DFT results

Q: What does r2SCAN meta-GGA give for a neutral H interstitial in SrFeO$_2$Cl [C2/m] (relative to the pure elements, supercell of 30 atoms) (remark: not the ground state)?
A: The formation energy E$_f$ is 0.2 eV.

Task: estimate the r2SCAN+SOC result for Ge substituting for Al (next to 2 Al) in Y3CuAl3 [P-1] (1 in 12).
Answer: DOS within ~0.4 eV of E$_F$ 0.701 states/eV per atom

Task: estimate the optB88-vdW result for the (010) surface of TaNb2Mo2Si10 [Fmmm] (8.0 Å film).
Answer: work function 4.5 eV

Task: estimate the HSE06 hybrid DFT result for the (101) K$_2$MnCl$_4$Br$_2$ surface [I4/mmm] (5.7 Å thick film).
Answer: CBM depth below vacuum 5.6 eV

Task: estimate the DFT (PBEsol) result for Mg$_3$SiO [Imma].
Answer: volume per atom 15 Å3/atom

Task: estimate the DFT (PBEsol) result for a neutral Ge-site vacancy in MgGeP$_2$O$_8$ [C2/m] (relative to the pure elements, supercell of 48 atoms) (remark: doubtful).
Answer: formation energy E$_f$ 10.9 eV

Task: estimate the DFT (PBEsol) result for the (0001) D019 Co$_3$Pt surface (8.2 Å thick film).
Answer: surface energy σ 2.3 J/m2

Task: estimate the DFT (PBEsol) result for Ta on the Mo site in Mo$_3$Ni [Pm$\bar{3}$n] (sublattice concentration 1/24).
Answer: DOS within ~0.4 eV of E$_F$ 1.085 states/eV per atom

Task: estimate the DFT (PBEsol) result for ScZr2N3 [P-3m1].
Answer: volume per atom 12 Å3/atom

Task: estimate the r2SCAN meta-GGA result for a neutral As-site vacancy (site 1 of 5) in Ga$_3$Al$_3$PAs$_5$ [P1] (supercell size: 24 atoms).
Answer: mean radial displacement of the defect's first coordination shell (positive outward) -0.148 Å and maximum displacement of a host atom from its unrelaxed position 0.639 Å

Task: estimate the MACE-MPA-0 (machine-learned potential) result for Sc substituting for Ta (site 2 of 3) in Ta3Nb2VC6 [P3m1] (1 in 12).
Answer: substitution energy -1.0 eV

Task: estimate the PBEsol+DMFT result for Mg$_2$ZrFeRh$_4$ [P4/mmm].
Answer: largest local d moment surviving at long times in the paramagnet 2.977 Bohr magnetons and largest instantaneous d-shell magnetic moment 3.099 Bohr magnetons

Q: What does r2SCAN meta-GGA give for Rb on the Ba site in BaZnIn$_4$ [P2$_1$/m] (sublattice concentration 1/4)?
A: The DOS within ~0.4 eV of E$_F$ is 0.379 states/eV per atom.

Task: estimate the r2SCAN meta-GGA result for ScAs [Cmcm].
Answer: DOS within ~0.4 eV of E$_F$ 0.131 states/eV per atom

Task: estimate the DFT (PBEsol) result for ordered Mg$_{0.5}$Cd$_{1.5}$SnO$_4$ [Pm] (remark: doubtful).
Answer: static dielectric constant κ 15

Task: estimate the HSE06 hybrid DFT result for the (010) Ga$_2$AlAsSe$_3$ surface [Cm] (5.8 Å thick film) (remark: doubtful: the cell's symmetry or starting geometry may have kept it from a lower structure).
Answer: CBM depth below vacuum 4.2 eV

Task: estimate the r2SCAN meta-GGA result for a neutral La interstitial in La2Cu6P3 [P31m] (33-atom cell).
Answer: maximum displacement of a host atom from its unrelaxed position 0.921 Å

Task: estimate the r2SCAN+SOC result for CsICl$_6$ [R$\bar{3}$m] (remark: doubtful: it includes the strain energy of another functional's geometry).
Answer: ΔE$_f$ -0.8 eV per atom

Task: estimate the HSE12s result for WSnS3Se [Imm2].
Answer: DOS within ~0.4 eV of E$_F$ 0.228 states/eV per atom

Task: estimate the HSE06@PBE result for the (11$\bar{2}$0) Ca$_2$NBr surface [R$\bar{3}$m] (3.7 Å thick film).
Answer: CBM depth below vacuum 1.7 eV

Task: estimate the AM05 result for CsFe2SbP [Cmcm] (remark: doubtful: it includes the strain energy of another functional's geometry).
Answer: ΔE$_f$ -0.2 eV per atom

Task: estimate the SOGGA result for the (010) surface of V11Cr [Cmmm] (18.8 Å film).
Answer: work function 4.8 eV

Task: estimate the HSE06 hybrid DFT result for the (100) SrPdAuAs$_2$ surface [P4/nmm] (6.7 Å thick film).
Answer: work function 4.4 eV

Q: What does rev-vdW-DF2 give for Mg$_{12}$In$_3$Bi [P4/mmm] (remark: doubtful)?
A: The DOS within ~0.4 eV of E$_F$ is 0.386 states/eV per atom.